Simulation summary

r²SCAN run on amorphous oxide of Ga and Zn in the atomic ratio 1:2, O atom (bonded to 1 Ga and 2 Zn; 3.46 Å from the defect) at interstitial H (charge +1; as a hydroxyl; nearest metals Zn at 2.5 Å, Zn at 2.7 Å, Zn at 2.8 Å, Ga at 2.8 Å and Ga at 3.1 Å) (remark: not checked against measurements; a learned potential made the glass; includes a lasting rearrangement of the glass; without the cell's charged background, about 0.2 eV higher per unit of positive charge; with the core hole its sign may differ) finished: initial-state O 1s core-level shift (CLS) from the mean O binding energy in the defect-free film = -0.26 eV, defect-induced initial-state shift in the O 1s binding energy of the same atom = -0.05 eV
r²SCAN run on amorphous InGaZnO4 of low density (4.75 g/cm³), O atom (bonded to 2 In and 1 Zn; 2.66 Å from the defect) at an O vacancy holding one H (charge -1; as H on metal; the missing O was bonded to 3 In; nearest metals In at 2.0 Å, In at 2.2 Å, In at 2.3 Å, Ga at 3.2 Å and Zn at 3.6 Å) (remark: not checked against measurements; a learned potential made the glass; it may ionize in a larger cell; metals trap two of the electrons, and in HSE06 such forms are almost never as stable as charge +1; without the cell's charged background, about 0.2 eV higher per unit of positive charge; with the core hole its sign may differ) finished: initial-state O 1s core-level shift (CLS) from the mean O binding energy in the defect-free film = -0.58 eV, defect-induced initial-state shift in the O 1s binding energy of the same atom = -0.25 eV
r²SCAN run on amorphous 5:1:6 indium-gallium-zinc oxide, O atom (bonded to 2 In and 2 Zn; 3.76 Å from the defect) at interstitial H (charge +1; as a hydroxyl; nearest metals Zn at 2.6 Å, In at 2.7 Å, In at 2.7 Å, In at 2.9 Å and Zn at 2.9 Å) (remark: not checked against measurements; a learned potential made the glass; without the cell's charged background, about 0.2 eV higher per unit of positive charge; with the core hole its sign may differ) finished: initial-state O 1s core-level shift (CLS) from the mean O binding energy in the defect-free film = -0.27 eV, defect-induced initial-state shift in the O 1s binding energy of the same atom = -0.08 eV
r²SCAN run on amorphous 1:3:6 indium-gallium-zinc oxide, O atom (bonded to 2 Ga and 2 Zn; 3.45 Å from the defect) at interstitial H (charge -1; as a hydroxyl; nearest metals Zn at 2.3 Å, Zn at 2.4 Å, Ga at 2.4 Å, Zn at 2.7 Å and Zn at 2.9 Å) (remark: not checked against measurements; a learned potential made the glass; metals trap two of the electrons, and in HSE06 such forms are almost never as stable as charge +1; without the cell's charged background, about 0.2 eV higher per unit of positive charge; with the core hole its sign may differ) finished: initial-state O 1s core-level shift (CLS) from the mean O binding energy in the defect-free film = 0.54 eV, defect-induced initial-state shift in the O 1s binding energy of the same atom = 0.14 eV
r²SCAN run on amorphous 1:2:1 indium-gallium-zinc oxide, O atom (bonded to 2 Ga and 1 Zn; 2.97 Å from the defect) at interstitial H (charge -1; as H on metal; nearest metals Zn at 1.6 Å, In at 2.2 Å, Ga at 2.2 Å, Ga at 3.3 Å and Zn at 3.6 Å) (remark: not checked against measurements; a learned potential made the glass; usually not the lowest form at this charge; includes a lasting rearrangement of the glass; without the cell's charged background, about 0.2 eV higher per unit of positive charge; with the core hole its sign may differ) finished: initial-state O 1s core-level shift (CLS) from the mean O binding energy in the defect-free film = 0.21 eV, defect-induced initial-state shift in the O 1s binding energy of the same atom = 0.33 eV
r²SCAN run on amorphous 4:2:3 indium-gallium-zinc oxide, O atom (bonded to 1 In and 2 Ga; 1.99 Å from the defect) at interstitial H (charge -1; as a hydroxyl; nearest metals Zn at 2.4 Å, Zn at 2.4 Å, Ga at 2.5 Å, Zn at 2.6 Å and Ga at 2.8 Å) (remark: not checked against measurements; a learned potential made the glass; it may ionize in a larger cell; metals trap two of the electrons, and in HSE06 such forms are almost never as stable as charge +1; without the cell's charged background, about 0.2 eV higher per unit of positive charge; with the core hole its sign may differ) finished: initial-state O 1s core-level shift (CLS) from the mean O binding energy in the defect-free film = 0.12 eV, defect-induced initial-state shift in the O 1s binding energy of the same atom = 0.30 eV
r²SCAN run on amorphous 3:1:2 indium-gallium-zinc oxide, O atom (bonded to 1 Ga and 3 Zn; 3.46 Å from the defect) at an O vacancy (charge +2; the missing O was bonded to 1 In, 1 Ga and 2 Zn; nearest metals Zn at 2.6 Å, Zn at 2.9 Å, Ga at 3.1 Å, In at 3.1 Å and In at 3.4 Å) (remark: not checked against measurements; a learned potential made the glass; includes a lasting rearrangement of the glass; without the cell's charged background, about 0.2 eV higher per unit of positive charge; with the core hole its sign may differ) finished: initial-state O 1s core-level shift (CLS) from the mean O binding energy in the defect-free film = 0.62 eV, defect-induced initial-state shift in the O 1s binding energy of the same atom = -0.09 eV
r²SCAN run on amorphous 1:3:2 indium-gallium-zinc oxide, O atom (bonded to 3 Ga; 3.01 Å from the defect) at an O vacancy (charge +2; the missing O was bonded to 1 In and 2 Ga; nearest metals Ga at 2.3 Å, In at 2.3 Å, Ga at 2.8 Å, Ga at 3.2 Å and Ga at 3.2 Å) (remark: not checked against measurements; a learned potential made the glass; without the cell's charged background, about 0.2 eV higher per unit of positive charge; with the core hole its sign may differ) finished: initial-state O 1s core-level shift (CLS) from the mean O binding energy in the defect-free film = 0.15 eV, defect-induced initial-state shift in the O 1s binding energy of the same atom = 0.20 eV
r²SCAN run on amorphous In-Ga oxide (In:Ga = 3:1), O atom (bonded to 4 In; 2.94 Å from the defect) at interstitial H (charge -1; as a hydroxyl; nearest metals In at 2.7 Å, In at 2.7 Å, In at 2.7 Å, In at 2.8 Å and In at 2.9 Å) (remark: not checked against measurements; a learned potential made the glass; it may ionize in a larger cell; metals trap two of the electrons, and in HSE06 such forms are almost never as stable as charge +1; without the cell's charged background, about 0.2 eV higher per unit of positive charge; with the core hole its sign may differ) finished: initial-state O 1s core-level shift (CLS) from the mean O binding energy in the defect-free film = 0.60 eV, defect-induced initial-state shift in the O 1s binding energy of the same atom = 0.19 eV
r²SCAN run on amorphous oxide of In and Zn in the atomic ratio 1:1, O atom (bonded to 2 In and 2 Zn; 1.71 Å from the defect) at an O vacancy holding two H (charge +2; as one H on metal and a hydroxyl; the missing O was bonded to 4 In; nearest metals In at 2.0 Å, In at 2.1 Å, In at 2.4 Å, In at 2.6 Å and In at 3.5 Å) (remark: not checked against measurements; a learned potential made the glass; without the cell's charged background, about 0.2 eV higher per unit of positive charge; with the core hole its sign may differ) finished: initial-state O 1s core-level shift (CLS) from the mean O binding energy in the defect-free film = -0.06 eV, defect-induced initial-state shift in the O 1s binding energy of the same atom = 0.22 eV
r²SCAN run on amorphous In2O3, O atom (bonded to 3 In; 2.93 Å from the defect) at interstitial H (charge +1; as a hydroxyl; nearest metals In at 2.6 Å, In at 2.6 Å, In at 2.9 Å, In at 3.0 Å and In at 3.2 Å) (remark: not checked against measurements; a learned potential made the glass; without the cell's charged background, about 0.2 eV higher per unit of positive charge; with the core hole its sign may differ) finished: initial-state O 1s core-level shift (CLS) from the mean O binding energy in the defect-free film = -0.03 eV, defect-induced initial-state shift in the O 1s binding energy of the same atom = 0.08 eV
r²SCAN run on amorphous oxide of In and Ga in the atomic ratio 2:1, O atom (bonded to 2 In and 2 Ga; 3.04 Å from the defect) at an O vacancy holding one H (charge +1; as H on metal; the missing O was bonded to 2 In and 1 Ga; nearest metals In at 2.0 Å, In at 2.1 Å, Ga at 2.8 Å, In at 3.1 Å and Ga at 3.2 Å) (remark: not checked against measurements; a learned potential made the glass; includes a lasting rearrangement of the glass; without the cell's charged background, about 0.2 eV higher per unit of positive charge; with the core hole its sign may differ) finished: initial-state O 1s core-level shift (CLS) from the mean O binding energy in the defect-free film = 0.07 eV, defect-induced initial-state shift in the O 1s binding energy of the same atom = -0.18 eV
r²SCAN run on amorphous-phase Ga2O3, O atom (bonded to 3 Ga; 2.28 Å from the defect) at interstitial H (charge -1; as H on metal; nearest metals Ga at 1.6 Å, Ga at 2.4 Å, Ga at 2.6 Å, Ga at 2.9 Å and Ga at 2.9 Å) (remark: not checked against measurements; a learned potential made the glass; the structure isn't a minimum in HSE06; usually not the lowest form at this charge; without the cell's charged background, about 0.2 eV higher per unit of positive charge; with the core hole its sign may differ) finished: initial-state O 1s core-level shift (CLS) from the mean O binding energy in the defect-free film = -0.11 eV, defect-induced initial-state shift in the O 1s binding energy of the same atom = -0.17 eV
r²SCAN run on amorphous 10:1:1 indium-gallium-zinc oxide, O atom (bonded to 4 In; 3.02 Å from the defect) at an O vacancy holding one H (charge -1; as H on metal; the missing O was bonded to 3 In; nearest metals In at 2.1 Å, In at 2.2 Å, In at 2.3 Å, In at 2.6 Å and In at 3.6 Å) (remark: not checked against measurements; a learned potential made the glass; it may ionize in a larger cell; metals trap two of the electrons, and in HSE06 such forms are almost never as stable as charge +1; without the cell's charged background, about 0.2 eV higher per unit of positive charge; with the core hole its sign may differ) finished: initial-state O 1s core-level shift (CLS) from the mean O binding energy in the defect-free film = 0.20 eV, defect-induced initial-state shift in the O 1s binding energy of the same atom = 0.23 eV
r²SCAN run on amorphous Ga-Zn oxide (Ga:Zn = 2:1), O atom (bonded to 3 Ga; 3.86 Å from the defect) at interstitial H (charge -1; as a hydroxyl; nearest metals Ga at 2.5 Å, Ga at 2.5 Å, Zn at 2.6 Å, Zn at 2.7 Å and Ga at 3.1 Å) (remark: not checked against measurements; a learned potential made the glass; metals trap two of the electrons, and in HSE06 such forms are almost never as stable as charge +1; includes a lasting rearrangement of the glass; without the cell's charged background, about 0.2 eV higher per unit of positive charge; with the core hole its sign may differ) finished: initial-state O 1s core-level shift (CLS) from the mean O binding energy in the defect-free film = -0.18 eV, defect-induced initial-state shift in the O 1s binding energy of the same atom = -0.05 eV
r²SCAN run on amorphous Ga-Zn oxide (Ga:Zn = 1:1), O atom (bonded to 1 Ga and 2 Zn; 3.30 Å from the defect) at an O vacancy (charge 0; the missing O was bonded to 2 Ga and 1 Zn; nearest metals Zn at 1.6 Å, Ga at 1.6 Å, Ga at 2.7 Å, Zn at 3.7 Å and Ga at 3.7 Å) (remark: not checked against measurements; a learned potential made the glass; with the core hole its sign may differ) finished: initial-state O 1s core-level shift (CLS) from the mean O binding energy in the defect-free film = -0.37 eV, defect-induced initial-state shift in the O 1s binding energy of the same atom = -0.06 eV